{"compound": "hydroxylated α-cristobalite SiO2(101) (single silanols, 4.9 OH/nm²)", "system": "reaction O-GaEt2* + H2O2 → O-GaEt(OOH)* + C2H6 (co-reactant's ligand exchange; following O-H* + GaEt3 → O-GaEt2* + C2H6; the grafted Ga is bonded to one O and one OH of the surface), simulation cell of area 1.63 nm²", "method": "r²SCAN+rVV10", "remark": "this method missed its lab check on barriers", "activation barrier (from the adsorbed state) [eV]": 1.01, "transition-state energy (relative to the separated reactants) [eV]": 0.14, "reverse barrier (from the adsorbed products) [eV]": 1.13}